Relaxed structures from a DFT study of these cases:
- an S vacancy with added F near the interface of amorphous HfO2 on monolayer MoS2
- an S vacancy near the interface of amorphous HfO2 on monolayer MoS2

They can include metastable forms and reference structures, such as a clean host or a free molecule. Learned potentials proposed many of the starting structures, and made any amorphous part.

A periodic cell (FH8Hf46Mo16O96S32, net moment 1 μB), relaxed in r2SCAN+rVV10:
199
Lattice="12.6898 0 0 0 10.9897 0 0 0 19.6023" pbc="T T T"
S 1.466 1.27 1.53
S 4.605 1.275 1.535
S 7.778 1.268 1.468
S 10.994 1.278 1.5
S 6.184 4.021 1.505
S 9.39 4.006 1.482
S 12.581 4.012 1.508
S 1.473 6.762 1.529
S 7.777 6.764 1.492
S 10.984 6.753 1.474
S 3.054 9.521 1.541
S 6.197 9.505 1.538
S 9.399 9.522 1.501
S 12.589 9.512 1.489
S 3.036 4.017 1.566
S 4.593 6.779 1.569
Mo 9.384 0.364 3.022
Mo 7.793 3.103 3.03
Mo 9.378 5.845 3.023
Mo 10.992 8.589 3.026
Mo 12.559 0.345 3.065
Mo 3.034 0.357 3.105
Mo 6.211 0.354 3.064
Mo 1.45 3.094 3.102
Mo 4.629 3.103 3.098
Mo 10.974 3.112 3.054
Mo 3.036 5.847 3.116
Mo 12.56 5.847 3.057
Mo 6.208 5.85 3.067
Mo 1.461 8.591 3.075
Mo 4.626 8.6 3.111
Mo 7.798 8.593 3.055
S 1.425 1.255 4.636
S 4.641 1.268 4.648
S 7.815 1.267 4.567
S 10.947 1.274 4.602
S 6.238 4.023 4.615
S 9.373 4.024 4.595
S 12.539 4.032 4.622
S 1.437 6.764 4.643
S 7.814 6.762 4.602
S 10.95 6.757 4.574
S 6.238 9.517 4.641
S 9.403 9.507 4.568
S 12.555 9.495 4.596
S 3.044 4.009 4.667
S 4.646 6.757 4.654
S 3.032 9.505 4.655
H 9.117 10.276 6.677
F 7.337 2.522 6.923
H 11.213 7.374 7.035
O 2.438 1.969 7.169
O 12.203 2.559 7.207
O 11.916 10.582 7.203
O 12.121 7.486 7.345
H 6.243 5.49 7.369
O 9.203 10.938 7.372
O 1.527 4.794 7.54
O 6.622 6.373 7.518
O 3.537 6.762 7.487
H 8.693 2.709 7.573
Hf 10.875 1.215 7.659
O 5.115 4.023 7.663
O 4.239 9.778 7.818
O 1.833 9.722 7.968
O 9.524 2.798 8.091
Hf 3.475 4.914 8.207
Hf 2.965 0.444 8.302
O 4.97 1.071 8.278
Hf 1.084 2.875 8.309
O 11.032 5.052 8.366
O 7.509 9.062 8.419
Hf 12.572 9.249 8.427
Hf 6.21 2.645 8.562
Hf 0.083 5.843 8.584
Hf 3.209 8.229 8.692
Hf 5.901 10.247 8.857
O 1.255 7.515 9.105
O 7.391 0.72 9.246
Hf 7.147 7.148 9.207
O 0.964 1.135 9.277
O 7.429 4.256 9.442
O 9.008 6.406 9.396
O 10.611 8.811 9.354
Hf 9.056 10.12 9.389
O 10.594 0.608 9.536
O 2.983 3.275 9.492
Hf 9.56 4.367 9.531
O 5.235 8.112 9.59
O 0.662 4.284 9.958
O 3.522 5.724 10.067
O 3.063 0.151 10.31
O 12.115 6.562 10.443
O 0.371 9.705 10.37
O 5.816 2.57 10.569
O 11.111 3.195 10.552
O 8.365 8.573 10.8
O 5.696 10.606 10.784
Hf 10.123 7.34 10.902
O 3.012 8.295 10.854
O 6.474 6.221 10.977
O 8.512 2.689 11.085
Hf 1.076 0.526 11.188
Hf 0.815 7.929 11.206
Hf 10.253 1.597 11.329
Hf 2.747 4.077 11.332
O 8.816 10.969 11.289
Hf 7.022 1.119 11.378
O 10.185 5.334 11.365
Hf 4.584 6.896 11.358
Hf 6.786 4.179 11.465
Hf 12.115 4.703 11.623
Hf 3.952 10.151 11.834
O 1.7 2.353 12.038
O 1.42 5.571 11.958
O 4.761 4.523 12.137
O 11.544 8.281 12.104
O 11.992 0.797 12.24
O 5.238 8.597 12.447
O 1.989 10.287 12.502
Hf 8.188 9.35 12.723
O 6.733 2.503 13.031
O 8.093 4.736 13.003
O 9.193 7.432 12.951
O 4.428 0.574 13.08
O 1.401 7.946 13.076
O 7.075 10.944 13.148
O 3.682 6.652 13.228
O 9.756 1.724 13.316
O 12.241 3.628 13.355
O 9.88 9.874 13.512
O 2.709 4.077 13.601
O 12.122 6.202 13.659
Hf 1.714 6.127 14.002
Hf 10.981 7.988 14.027
Hf 1.26 2.643 14.111
Hf 11.117 0.39 14.152
Hf 8.459 3.067 14.232
O 5.951 6.041 14.182
Hf 5.009 7.868 14.335
Hf 5.817 0.937 14.407
Hf 4.559 4.552 14.377
Hf 7.993 6.331 14.363
O 7.16 8.386 14.394
Hf 1.536 9.508 14.398
O 12.181 9.614 14.567
O 1.637 0.593 14.665
O 3.496 9.156 14.839
O 4.721 2.585 15.077
O 9.936 6.24 15.116
Hf 11.496 4.83 15.166
O 12.384 1.816 15.342
O 0.866 4.599 15.301
O 10.112 3.329 15.45
O 1.332 7.575 15.409
O 7.466 1.841 15.505
O 7.759 4.577 15.485
O 3.326 5.776 15.503
O 5.67 10.328 15.634
O 10.117 0.593 15.827
O 9.834 8.784 15.888
O 2.213 2.653 16.083
O 11.926 6.602 16.42
O 5.196 7.848 16.372
O 7.792 6.976 16.461
O 5.241 4.553 16.588
Hf 7.053 8.954 16.576
Hf 1.229 0.779 16.711
O 1.583 9.731 16.66
Hf 3.844 9.565 16.846
Hf 11.167 2.147 17.027
Hf 4.187 2.537 17.047
Hf 10.1 7.17 17.089
O 11.777 4.139 17.154
O 8.023 10.594 17.19
O 3.299 0.589 17.271
Hf 1.174 4.041 17.271
Hf 7.145 5.12 17.298
Hf 0.761 7.779 17.254
O 12.018 0.182 17.412
Hf 3.751 6.031 17.437
Hf 10.2 10.242 17.365
Hf 7.701 1.622 17.465
O 3.018 7.963 17.81
O 5.752 1.633 17.876
O 1.563 5.974 17.863
O 11.527 8.523 17.941
O 0.505 2.274 18.009
O 3.199 4.048 18.05
O 7.774 3.497 18.142
O 5.601 9.523 18.135
O 9.695 1.348 18.204
O 9.126 5.708 18.218
O 8.853 8.546 18.243
O 5.633 6.158 18.506
H 5.796 10.413 18.468
H 9.507 4.898 18.576
H 5.795 7.023 18.904
H 8.712 8.337 19.171

A periodic cell (FH8Hf46Mo16O96S32, charge +1), relaxed in r2SCAN+rVV10:
199
Lattice="12.6898 0 0 0 10.9897 0 0 0 19.6023" pbc="T T T"
S 7.84 1.291 1.489
S 11.06 1.298 1.514
S 6.246 4.044 1.53
S 9.452 4.025 1.5
S 12.649 4.031 1.529
S 7.839 6.783 1.513
S 11.049 6.772 1.492
S 9.464 9.539 1.513
S 12.657 9.531 1.51
S 1.535 1.292 1.553
S 4.67 1.297 1.563
S 3.104 4.04 1.593
S 1.541 6.781 1.555
S 4.659 6.8 1.598
S 3.119 9.541 1.57
S 6.26 9.527 1.561
Mo 9.449 0.384 3.033
Mo 7.857 3.124 3.05
Mo 9.442 5.864 3.039
Mo 11.056 8.609 3.041
Mo 3.099 0.379 3.133
Mo 6.277 0.376 3.087
Mo 12.623 0.366 3.084
Mo 1.516 3.114 3.127
Mo 4.695 3.125 3.124
Mo 11.037 3.132 3.068
Mo 3.102 5.869 3.144
Mo 6.273 5.872 3.092
Mo 12.623 5.865 3.076
Mo 1.524 8.61 3.101
Mo 4.691 8.619 3.137
Mo 7.864 8.614 3.071
S 7.886 1.288 4.582
S 11.009 1.294 4.611
S 6.306 4.044 4.637
S 9.44 4.045 4.61
S 12.598 4.049 4.638
S 7.881 6.784 4.62
S 11.012 6.777 4.585
S 9.469 9.529 4.58
S 12.614 9.517 4.611
S 1.492 1.279 4.652
S 4.709 1.289 4.67
S 3.109 4.029 4.689
S 1.498 6.781 4.664
S 4.714 6.778 4.68
S 3.097 9.524 4.677
S 6.308 9.538 4.66
H 9.192 10.278 6.7
F 7.334 2.506 6.921
H 11.177 7.368 7.091
O 2.436 1.967 7.154
O 12.214 2.565 7.194
O 11.905 10.573 7.191
O 12.101 7.482 7.346
H 6.255 5.482 7.381
O 9.216 10.96 7.382
O 1.528 4.798 7.536
O 6.636 6.367 7.515
O 3.538 6.765 7.472
H 8.698 2.683 7.582
Hf 10.899 1.217 7.698
O 5.12 4.023 7.657
O 4.233 9.778 7.817
O 1.828 9.723 7.96
O 9.53 2.786 8.095
Hf 3.48 4.919 8.201
Hf 2.961 0.438 8.304
O 4.963 1.069 8.274
Hf 1.085 2.883 8.318
O 11.029 5.05 8.362
O 7.511 9.066 8.418
Hf 12.568 9.244 8.43
Hf 6.209 2.638 8.564
Hf 0.081 5.843 8.587
Hf 3.206 8.226 8.689
Hf 5.899 10.246 8.858
O 1.249 7.519 9.096
O 7.387 0.722 9.248
Hf 7.148 7.155 9.209
O 0.941 1.134 9.267
O 7.432 4.245 9.441
O 9.005 6.402 9.399
O 10.606 8.808 9.351
Hf 9.054 10.123 9.399
O 2.978 3.268 9.476
Hf 9.559 4.364 9.535
O 10.609 0.595 9.562
O 5.232 8.113 9.583
O 0.658 4.281 9.953
O 3.519 5.722 10.058
O 3.049 0.152 10.307
O 12.114 6.561 10.444
O 0.366 9.703 10.368
O 5.811 2.571 10.57
O 11.108 3.19 10.553
O 3.007 8.292 10.85
O 8.362 8.574 10.802
O 5.686 10.608 10.782
Hf 10.12 7.338 10.908
O 6.469 6.218 10.969
O 8.506 2.69 11.091
Hf 1.063 0.525 11.188
Hf 0.812 7.929 11.209
Hf 10.249 1.598 11.346
Hf 2.744 4.071 11.333
O 8.81 10.972 11.295
Hf 7.014 1.119 11.385
O 10.183 5.331 11.366
Hf 4.578 6.893 11.36
Hf 6.78 4.18 11.47
Hf 12.112 4.701 11.629
Hf 3.945 10.152 11.835
O 1.692 2.355 12.031
O 1.42 5.564 11.956
O 4.754 4.527 12.134
O 11.541 8.281 12.107
O 11.989 0.796 12.254
O 5.229 8.595 12.445
O 1.98 10.287 12.5
Hf 8.185 9.349 12.729
O 6.725 2.504 13.035
O 8.086 4.736 13.009
O 9.189 7.431 12.954
O 4.423 0.574 13.081
O 1.397 7.944 13.077
O 3.678 6.65 13.231
O 7.067 10.942 13.152
O 9.749 1.722 13.328
O 12.234 3.623 13.358
O 9.876 9.872 13.522
O 2.706 4.071 13.598
O 12.117 6.196 13.653
Hf 1.712 6.124 14.003
Hf 10.979 7.985 14.03
Hf 1.254 2.641 14.113
Hf 11.113 0.387 14.165
Hf 8.452 3.068 14.24
O 5.946 6.039 14.187
Hf 5.005 7.868 14.337
Hf 5.81 0.937 14.412
Hf 4.555 4.55 14.38
Hf 7.988 6.33 14.368
O 7.155 8.386 14.398
Hf 1.534 9.507 14.4
O 12.177 9.61 14.577
O 1.63 0.593 14.667
O 3.495 9.162 14.841
O 4.718 2.586 15.084
O 9.93 6.241 15.121
Hf 11.491 4.83 15.167
O 0.861 4.597 15.301
O 12.379 1.816 15.351
O 1.338 7.574 15.411
O 7.46 1.839 15.51
O 10.107 3.33 15.457
O 7.756 4.578 15.495
O 3.319 5.766 15.507
O 5.67 10.332 15.648
O 10.111 0.595 15.843
O 9.821 8.79 15.904
O 2.209 2.653 16.088
O 11.921 6.614 16.409
O 5.193 7.848 16.374
O 7.787 6.977 16.47
O 5.237 4.553 16.601
Hf 7.053 8.957 16.58
Hf 1.228 0.779 16.715
O 1.582 9.731 16.662
Hf 3.843 9.564 16.85
Hf 11.165 2.151 17.035
Hf 4.183 2.538 17.055
Hf 10.094 7.17 17.093
O 11.773 4.146 17.158
O 8.02 10.595 17.214
O 3.297 0.59 17.279
Hf 1.17 4.043 17.273
Hf 7.138 5.123 17.306
Hf 0.759 7.78 17.253
O 12.014 0.183 17.421
Hf 3.746 6.031 17.439
Hf 10.196 10.241 17.381
Hf 7.697 1.625 17.469
O 3.017 7.963 17.819
O 5.75 1.638 17.89
O 1.555 5.976 17.868
O 0.499 2.276 18.017
O 11.525 8.521 17.954
O 3.192 4.047 18.062
O 5.6 9.513 18.149
O 9.694 1.35 18.222
O 7.773 3.5 18.155
O 9.123 5.715 18.237
O 8.853 8.543 18.264
O 5.625 6.169 18.522
H 5.801 10.404 18.477
H 9.505 4.891 18.563
H 5.782 7.06 18.862
H 8.703 8.293 19.18

A periodic cell (FH8Hf46Mo16O96S32, charge -1), relaxed in r2SCAN+rVV10:
199
Lattice="12.6898 0 0 0 10.9897 0 0 0 19.6023" pbc="T T T"
S 7.878 1.345 1.443
S 11.087 6.825 1.44
S 0.01 9.589 1.45
S 1.58 1.352 1.495
S 4.713 1.362 1.515
S 11.103 1.355 1.461
S 0.001 4.09 1.475
S 3.151 4.103 1.546
S 6.289 4.103 1.496
S 9.497 4.08 1.456
S 1.583 6.841 1.499
S 7.877 6.843 1.478
S 3.168 9.604 1.512
S 6.307 9.589 1.52
S 9.503 9.598 1.455
S 4.703 6.87 1.563
Mo 6.316 0.435 3.046
Mo 9.497 0.431 2.988
Mo 12.668 0.423 3.025
Mo 7.904 3.18 3.01
Mo 11.084 3.184 3.025
Mo 9.486 5.92 3
Mo 12.669 5.925 3.026
Mo 1.57 8.673 3.043
Mo 7.916 8.678 3.036
Mo 11.094 8.67 2.988
Mo 3.142 0.438 3.076
Mo 1.557 3.175 3.071
Mo 4.736 3.184 3.087
Mo 3.141 5.931 3.098
Mo 6.315 5.931 3.061
Mo 4.736 8.689 3.097
S 7.937 1.337 4.535
S 11.057 6.841 4.541
S 1.523 1.331 4.604
S 4.742 1.345 4.636
S 11.055 1.341 4.574
S 6.35 4.098 4.609
S 9.488 4.098 4.573
S 12.646 4.109 4.597
S 1.536 6.85 4.621
S 4.747 6.845 4.647
S 7.928 6.845 4.589
S 3.13 9.593 4.636
S 6.351 9.602 4.629
S 9.522 9.589 4.555
S 12.661 9.573 4.563
S 3.143 4.091 4.654
H 11.282 7.349 6.925
F 7.301 2.306 6.979
H 8.323 0.443 7.151
O 2.44 1.939 7.205
O 11.858 10.54 7.233
O 9.163 0.001 7.333
O 12.192 2.57 7.254
H 6.238 5.464 7.358
O 12.139 7.446 7.36
O 6.599 6.344 7.548
O 3.531 6.737 7.495
Hf 10.875 1.204 7.646
H 8.668 2.688 7.604
O 1.521 4.767 7.569
O 5.111 3.99 7.654
O 4.212 9.731 7.839
O 1.804 9.675 7.981
O 9.513 2.797 8.083
Hf 3.472 4.892 8.198
Hf 2.937 0.394 8.311
O 4.937 1.021 8.32
Hf 1.092 2.844 8.328
O 11.021 5.019 8.408
O 7.481 9.043 8.433
Hf 12.546 9.211 8.435
Hf 6.155 2.61 8.583
Hf 0.071 5.808 8.597
Hf 3.186 8.185 8.712
Hf 5.862 10.195 8.892
O 1.241 7.471 9.134
O 7.37 0.668 9.248
Hf 7.131 7.131 9.22
O 0.96 1.098 9.29
O 7.403 4.202 9.45
O 8.982 6.364 9.414
O 10.588 8.779 9.361
Hf 9.048 10.101 9.366
O 10.59 0.583 9.531
O 2.997 3.257 9.505
Hf 9.537 4.332 9.551
O 5.217 8.089 9.614
O 0.674 4.248 9.997
O 3.503 5.711 10.061
O 3.048 0.1 10.323
O 0.352 9.667 10.382
O 12.093 6.53 10.453
O 5.796 2.523 10.589
O 11.099 3.167 10.57
O 8.346 8.541 10.802
O 5.682 10.576 10.818
Hf 10.102 7.309 10.908
O 2.994 8.257 10.881
O 6.459 6.186 10.982
O 8.503 2.65 11.085
Hf 1.063 0.484 11.198
Hf 0.797 7.891 11.222
Hf 10.247 1.557 11.326
Hf 2.703 4.054 11.326
O 8.808 10.928 11.278
Hf 7.021 1.083 11.387
O 10.165 5.305 11.384
Hf 4.566 6.848 11.376
Hf 6.761 4.144 11.47
Hf 12.094 4.679 11.639
Hf 3.933 10.105 11.85
O 1.686 2.316 12.046
O 1.397 5.563 11.972
O 4.738 4.506 12.132
O 11.523 8.246 12.114
O 11.979 0.761 12.246
O 5.228 8.556 12.456
O 1.97 10.249 12.517
Hf 8.167 9.311 12.724
O 6.716 2.466 13.033
O 8.072 4.699 13.001
O 9.171 7.397 12.955
O 4.404 0.519 13.108
O 1.378 7.915 13.095
O 3.662 6.622 13.245
O 7.069 10.915 13.157
O 9.737 1.685 13.313
O 12.227 3.597 13.363
O 9.859 9.838 13.511
O 2.685 4.049 13.603
O 12.101 6.169 13.672
Hf 1.693 6.096 14.017
Hf 10.956 7.955 14.036
Hf 1.242 2.609 14.117
Hf 11.095 0.355 14.157
Hf 8.441 3.028 14.233
O 5.932 6.009 14.18
Hf 4.995 7.839 14.347
Hf 5.801 0.895 14.418
Hf 4.535 4.524 14.384
Hf 7.974 6.294 14.366
O 7.146 8.348 14.4
Hf 1.514 9.473 14.414
O 12.158 9.58 14.571
O 1.616 0.557 14.671
O 3.472 9.114 14.85
O 4.699 2.548 15.067
O 9.917 6.205 15.121
Hf 11.475 4.795 15.18
O 12.362 1.781 15.341
O 0.846 4.565 15.311
O 10.094 3.293 15.447
O 1.301 7.541 15.425
O 7.453 1.802 15.506
O 7.739 4.539 15.478
O 3.3 5.741 15.511
O 5.652 10.275 15.63
O 10.097 0.553 15.827
O 9.818 8.744 15.888
O 2.191 2.618 16.083
O 11.905 6.556 16.442
O 5.174 7.803 16.381
O 7.772 6.933 16.46
O 5.221 4.515 16.569
Hf 7.032 8.907 16.595
Hf 1.211 0.743 16.716
O 1.562 9.696 16.67
Hf 3.825 9.526 16.857
Hf 11.148 2.106 17.032
Hf 4.168 2.503 17.041
Hf 10.08 7.137 17.099
O 11.757 4.097 17.158
O 8.003 10.552 17.18
O 3.281 0.553 17.264
Hf 1.154 4.004 17.281
Hf 7.132 5.075 17.298
Hf 0.739 7.742 17.274
O 11.999 0.144 17.405
Hf 3.732 5.996 17.444
Hf 10.18 10.206 17.376
Hf 7.684 1.578 17.47
O 2.994 7.925 17.81
O 5.732 1.598 17.854
O 1.544 5.936 17.867
O 11.503 8.495 17.938
O 0.484 2.233 18.006
O 3.179 4.01 18.039
O 7.772 3.452 18.125
O 5.578 9.481 18.135
O 9.68 1.297 18.198
O 9.102 5.668 18.204
O 8.826 8.51 18.242
O 5.613 6.075 18.495
H 5.773 10.356 18.504
H 9.481 4.885 18.623
H 5.774 6.858 19.035
H 8.678 8.311 19.173

A periodic cell (FH8Hf46Mo16O96S32, charge -1), relaxed in r2SCAN+rVV10:
199
Lattice="12.6898 0 0 0 10.9897 0 0 0 19.6023" pbc="T T T"
S 1.468 1.292 1.521
S 4.606 1.298 1.524
S 7.78 1.289 1.46
S 10.999 1.3 1.497
S 6.186 4.04 1.498
S 9.397 4.025 1.478
S 12.583 4.033 1.501
S 1.473 6.786 1.516
S 7.78 6.786 1.484
S 10.986 6.773 1.466
S 3.057 9.546 1.526
S 6.2 9.529 1.528
S 9.401 9.545 1.493
S 12.592 9.537 1.48
S 3.036 4.039 1.555
S 4.592 6.805 1.559
Mo 9.387 0.385 3.02
Mo 7.797 3.123 3.026
Mo 9.382 5.866 3.02
Mo 12.565 5.87 3.05
Mo 7.8 8.614 3.049
Mo 10.995 8.61 3.019
Mo 3.037 0.378 3.094
Mo 6.212 0.376 3.056
Mo 12.564 0.366 3.06
Mo 1.452 3.117 3.095
Mo 4.63 3.125 3.09
Mo 10.979 3.132 3.054
Mo 3.036 5.87 3.105
Mo 6.21 5.872 3.059
Mo 1.465 8.616 3.064
Mo 4.628 8.626 3.102
S 1.426 1.274 4.635
S 4.641 1.289 4.645
S 7.814 1.285 4.566
S 10.949 1.292 4.607
S 6.238 4.045 4.611
S 9.376 4.045 4.594
S 12.546 4.057 4.622
S 1.442 6.79 4.638
S 4.645 6.782 4.648
S 7.813 6.783 4.598
S 10.954 6.78 4.572
S 6.237 9.541 4.638
S 9.404 9.526 4.564
S 12.561 9.513 4.593
S 3.046 4.035 4.664
S 3.033 9.531 4.651
H 9.059 10.284 6.668
F 7.354 2.53 6.947
H 11.305 7.383 6.946
O 2.457 1.975 7.206
O 12.211 2.56 7.244
O 11.943 10.595 7.238
H 6.255 5.49 7.371
O 12.169 7.489 7.363
O 9.21 10.918 7.38
O 6.627 6.37 7.548
O 3.553 6.762 7.514
Hf 10.87 1.218 7.632
H 8.705 2.729 7.589
O 1.541 4.791 7.57
O 5.131 4.023 7.686
O 4.257 9.774 7.843
O 1.853 9.718 7.998
O 9.536 2.811 8.108
Hf 3.49 4.913 8.221
Hf 2.982 0.443 8.32
O 4.988 1.069 8.301
Hf 1.1 2.87 8.329
O 11.058 5.048 8.398
O 7.523 9.059 8.437
Hf 12.592 9.254 8.444
Hf 6.223 2.647 8.576
Hf 0.104 5.846 8.601
Hf 3.228 8.226 8.717
Hf 5.918 10.246 8.875
O 1.278 7.511 9.138
Hf 7.162 7.146 9.225
O 7.409 0.718 9.262
O 1 1.134 9.305
O 9.027 6.406 9.413
O 10.631 8.815 9.376
Hf 9.075 10.12 9.394
O 10.592 0.624 9.524
O 3.009 3.28 9.519
O 7.443 4.261 9.464
Hf 9.575 4.366 9.551
O 5.253 8.111 9.615
O 0.696 4.285 9.995
O 3.537 5.731 10.084
O 3.09 0.147 10.331
O 0.391 9.705 10.393
O 12.129 6.563 10.46
O 5.836 2.567 10.587
O 11.133 3.2 10.573
O 8.383 8.573 10.815
O 5.721 10.603 10.805
Hf 10.14 7.342 10.916
O 3.032 8.295 10.882
O 6.496 6.223 11
O 8.534 2.688 11.095
Hf 1.103 0.523 11.208
Hf 0.833 7.927 11.226
Hf 10.275 1.594 11.329
Hf 2.747 4.085 11.34
O 8.838 10.966 11.299
Hf 7.047 1.119 11.39
O 10.201 5.338 11.386
Hf 4.603 6.889 11.379
Hf 6.8 4.179 11.48
Hf 12.13 4.71 11.642
Hf 3.974 10.145 11.85
O 1.432 5.589 11.98
O 1.72 2.352 12.06
O 4.777 4.532 12.15
O 11.561 8.28 12.121
O 12.01 0.796 12.244
O 5.265 8.595 12.464
O 2.014 10.286 12.524
Hf 8.204 9.349 12.735
O 6.753 2.503 13.043
O 8.111 4.735 13.014
O 9.21 7.433 12.966
O 4.448 0.567 13.099
O 1.418 7.95 13.098
O 3.7 6.657 13.249
O 7.098 10.948 13.162
O 9.776 1.726 13.319
O 12.262 3.633 13.372
O 9.896 9.875 13.52
O 2.723 4.085 13.616
O 12.139 6.206 13.683
Hf 1.73 6.131 14.023
Hf 10.995 7.991 14.043
Hf 1.278 2.647 14.127
Hf 11.134 0.393 14.157
Hf 8.478 3.065 14.241
O 5.97 6.045 14.193
Hf 5.837 0.935 14.422
Hf 4.574 4.559 14.392
Hf 8.012 6.33 14.376
Hf 5.03 7.874 14.353
O 7.182 8.385 14.41
Hf 1.552 9.509 14.417
O 12.197 9.618 14.575
O 1.655 0.594 14.678
O 3.508 9.15 14.857
O 4.736 2.584 15.079
O 9.955 6.239 15.131
Hf 11.513 4.83 15.186
O 12.4 1.816 15.349
O 0.884 4.601 15.319
O 1.336 7.578 15.43
O 7.487 1.839 15.515
O 10.13 3.328 15.458
O 7.777 4.575 15.49
O 3.34 5.781 15.519
O 5.685 10.315 15.633
O 10.135 0.589 15.829
O 9.861 8.777 15.891
O 2.228 2.654 16.093
O 5.211 7.843 16.389
O 11.943 6.589 16.452
O 7.81 6.971 16.47
O 5.259 4.552 16.584
Hf 7.066 8.946 16.597
Hf 1.246 0.779 16.723
O 1.597 9.732 16.676
Hf 3.859 9.563 16.862
Hf 11.183 2.142 17.037
Hf 4.204 2.538 17.052
Hf 10.118 7.17 17.107
O 11.794 4.132 17.166
O 8.04 10.59 17.182
O 3.316 0.589 17.273
Hf 1.192 4.04 17.289
Hf 7.168 5.113 17.308
Hf 0.777 7.777 17.278
O 12.034 0.181 17.415
Hf 10.217 10.241 17.371
Hf 7.717 1.615 17.478
Hf 3.77 6.033 17.453
O 3.03 7.962 17.818
O 5.766 1.628 17.869
O 1.583 5.972 17.875
O 11.54 8.529 17.946
O 0.521 2.27 18.015
O 7.796 3.488 18.14
O 3.218 4.047 18.05
O 5.613 9.531 18.137
O 9.711 1.338 18.202
O 9.141 5.699 18.214
O 8.865 8.547 18.243
O 5.653 6.126 18.506
H 5.803 10.417 18.485
H 9.519 4.912 18.623
H 5.82 6.923 19.021
H 8.729 8.382 19.182
